Calculated properties

Formula  Space group  Case  Method  Remark  Result
3C-silicon carbide  F-43m, #216  boron–hydrogen complex (B_C–H_i), 3C polytype, charge +1, spin 1/2, about C2v symmetry, nucleus: H with 1 B at 1.18 Å and 2 Si at 1.72 Å, part of the defect, 1.18 Å from the atom with the most spin  HSE06 hybrid DFT  probably depends on the cell's size  ¹H HFC A_xx (principal value of smallest magnitude) -1.21 MHz; ¹H principal hyperfine coupling constant (intermediate in magnitude) -10.3 MHz; ¹H A-tensor principal component of greatest magnitude -20.0 MHz
H-covered AlN(0001)-2×2 with N adatoms  -  neutral Sb atom on N's site, 1.00 nm² cell  r2SCAN+rVV10  includes a rearrangement of the surface; its k-points omit Γ, so the gap may be too wide  highest occupied level of the slab (with Sb in an adatom's place, relative to vacuum) -5.53 eV; lowest unoccupied level of the slab (with Sb in an adatom's place, relative to vacuum) -2.32 eV; slab HOMO w.r.t. the vacuum level, Sb in the second atomic plane -5.60 eV; vacuum-aligned LUMO of the slab with antimony in the second atomic layer -3.05 eV